Calculated properties

r2SCAN run on CaZn2As2 in P-3m1, temperature: 600, carriers: electrons, doping: 19 finished: longitudinal modulus M passed to AMSET = 120 GPa